DFT results

Formula  System  Theory  Remark  Distance from the attacked B to the leaving N [Å]  Distance from the attacked B to the molecule's O [Å]  Distance from the molecule's O to the transferred H [Å]  Distance from the leaving N to the transferred H [Å]
amorphous Si28B24N54C8H10 cell representing SiBCN with 8 at.% H  reaction B-N + CH3OH → B-OCH3 + H-N of one molecule with one B-N bond, at one 1.45 Å bond picked for a low transition state, with the attacked B bonded to 3 N, and the leaving N to 1 H and 2 B at angles of 104° and 118° to the bond, with the molecule beside it, before it reacts  r2SCAN+rVV10  the glass is a bond-switching model  1.49  1.69  1.03  2.17